Calculated properties

According to HSE06@PBE, O₃SnZr (#221) (on the lattice of PbZrO3) has a calculated minimum direct band gap of 2.749 eV.
According to HSE06@PBE, BaF₄Hg (#166) (on the lattice of BaCdF4) has a calculated minimum direct band gap of 4.543 eV.
At the HSE06@PBE level, Ge₂O₈SiSn (#47) shows a calculated minimum direct band gap of 2.970 eV.
At the HSE06@PBE level, GeO₄W (#52) (+1% biaxial strain in the (010) plane) shows a calculated minimum direct band gap of 2.530 eV.
At the PBE+D3(BJ) level, Al₂SSe (#160) shows a calculated minimum direct band gap of 2.466 eV.
According to DFT (PBE), HgMgSeTe (#160) has a calculated minimum direct band gap of 0.204 eV.
According to DFT (PBE), HgMg₃S₄ (#156) (on the lattice of Cd3HgS4) has a calculated minimum direct band gap of 1.183 eV.
At the HSE06@PBE level, Ge5SiN8 (I-4) (+3% biaxial strain in the (001) plane, other dimensions held) shows a calculated minimum direct band gap of 2.728 eV.